ordered RbBa0.5Sr0.5Sb (space group P-4m2) by PBEsol => volume per atom 45.6 Å³/atom
In2Al5As6P (space group R3m) by PET-OMAD-S (machine-learned potential) => volume per atom 24.0 Å³/atom